DFT results

| crystal | space group | system | theory | surface energy [J/m²] |
|---|---|---|---|---|
| fluorite cadmium(II) fluoride | No. 225 | (1 1 0) slab, 5.6 Å film | PET-MAD-S 1.6 (machine-learned potential) | 0.76 |